{"formula": "PbHgS2", "sg": "P3m1", "case": "at 2 GPa", "xc": "r2SCAN", "remark": "doubtful", "electron effective mass [electron masses]": 0.37}
{"formula": "Mg2YSbO6", "sg": "R3", "xc": "HSE06", "electron effective mass [electron masses]": 0.43}
{"formula": "PbMnZnF6 (lead manganese zinc fluoride)", "sg": "P312", "xc": "PBEsol", "electron effective mass [electron masses]": 0.59}
{"formula": "SnSi3Sb4S4", "sg": "P1", "xc": "rev-vdW-DF2", "electron effective mass [electron masses]": 0.28}
{"formula": "C10H9N3", "sg": "P-1", "case": "pressure: 0.5 GPa", "xc": "optB88-vdW", "electron effective mass [electron masses]": 7.32}
{"formula": "Na2Ge2Se5", "sg": "P2_1/c", "xc": "r2SCAN", "electron effective mass [electron masses]": 0.36}
{"formula": "C6H12N2PdS4", "sg": "P-1", "case": "pressure: 1.5 GPa", "xc": "r2SCAN+D3(BJ)", "remark": "doubtful", "electron effective mass [electron masses]": 4.70}
{"formula": "Ca2CdTe3 (calcium cadmium telluride)", "sg": "Immm", "xc": "HSE06", "electron effective mass [electron masses]": 0.63}
{"formula": "Al5PSb4", "sg": "R3m", "case": "biaxial ε∥ = +1.5%, (0001) plane", "xc": "OFR2", "electron effective mass [electron masses]": 0.15}
{"formula": "YTlSeTe", "sg": "P-6m2", "xc": "PBEsol", "electron effective mass [electron masses]": 0.70}
{"formula": "C34H44", "sg": "P-1", "case": "pressure: 3 GPa", "xc": "r2SCAN+D3(BJ)", "electron effective mass [electron masses]": 2.26}
{"formula": "CH3N3O2Se", "sg": "P-1", "xc": "HSE06+D3", "remark": "doubtful", "electron effective mass [electron masses]": 3.25}
{"formula": "wurtzite gallium(III) arsenide", "case": "(11-20) plane strained biaxially by +3%, remaining dimensions unchanged", "xc": "HSE06", "electron effective mass [electron masses]": 0.04, "experiment": "unstrained GaAs (zinc blende, F-43m): electron mass = 0.067 m_e (0 K)"}
{"formula": "Zn2SSe", "sg": "Cm", "xc": "MS2", "electron effective mass [electron masses]": 0.16}
{"formula": "Na2SnBrI3", "sg": "I4mm", "case": "pressure: 1.5 GPa", "xc": "GLLB-SC", "electron effective mass [electron masses]": 0.13}
{"formula": "Ac2SeTeH2", "sg": "P-3m1", "xc": "M06-SX", "electron effective mass [electron masses]": 0.29}
{"formula": "carbon ditelluride", "sg": "Pbcn", "case": "biaxial ε∥ = -1.6%, (001) plane", "xc": "HSEsol", "remark": "doubtful", "electron effective mass [electron masses]": 0.68}
{"formula": "MnGe4S5", "sg": "I4", "xc": "PBEsol+U+SOC", "remark": "not the ground state; doubtful: the gap is so narrow that the bands may be inverted", "electron effective mass [electron masses]": 0.20}
{"formula": "SeS", "sg": "P1", "case": "at 6 GPa", "xc": "r2SCAN+D4", "electron effective mass [electron masses]": 0.81}
{"formula": "Sc2GeO5", "sg": "C2/c", "case": "+2% uniaxial strain along [010]", "xc": "AM05", "electron effective mass [electron masses]": 0.97}
{"formula": "Li4Nb4SO7", "sg": "Cm", "case": "(001) plane strained biaxially by +2.25%, remaining dimensions unchanged", "xc": "PBEsol", "electron effective mass [electron masses]": 2.69}
{"formula": "Rb2NaSbO4", "sg": "I-4", "xc": "HSE06", "electron effective mass [electron masses]": 0.46}
{"formula": "Sr4SSe3", "sg": "P4/mmm", "xc": "r2SCAN", "remark": "doubtful", "electron effective mass [electron masses]": 0.40}
{"formula": "C7H5BrO2", "sg": "P21", "xc": "rVV10", "electron effective mass [electron masses]": 4.08}
{"formula": "ZnNi2Br6", "sg": "P-31m", "case": "on the lattice of CdNi2Br6", "xc": "r2SCAN+rVV10", "remark": "doubtful", "electron effective mass [electron masses]": 1.87}
{"formula": "dicalcium diarsenate", "sg": "P-1", "xc": "r2SCAN", "electron effective mass [electron masses]": 0.51}
{"formula": "W4S3Se5", "sg": "Pm", "case": "biaxial ε∥ = +1.6%, (001) plane", "xc": "r2SCAN+D3(BJ)", "electron effective mass [electron masses]": 0.45}
{"formula": "fluorite calcium difluoride", "xc": "HSE06", "electron effective mass [electron masses]": 0.55}
{"formula": "Cd6S2Se3Te", "sg": "Pm", "case": "uniaxial strain ∥ [001]: +1.6%, transverse dimensions constant", "xc": "r2SCAN", "electron effective mass [electron masses]": 0.10}
{"formula": "ScHfNO2", "sg": "I212121", "case": "+2% biaxial strain in the (001) plane, other dimensions held", "xc": "r2SCAN", "electron effective mass [electron masses]": 0.71}
{"formula": "ScBiS3 (scandium bismuth sulfide)", "sg": "R3c", "case": "(0001) plane strained biaxially by +2%, remaining dimensions unchanged", "xc": "PBEsol", "remark": "doubtful", "electron effective mass [electron masses]": 0.79}
{"formula": "LiS", "sg": "P63/mmc", "case": "+4.5% biaxial strain in the (0001) plane, other dimensions held", "xc": "vdW-DF3-opt1", "electron effective mass [electron masses]": 0.61}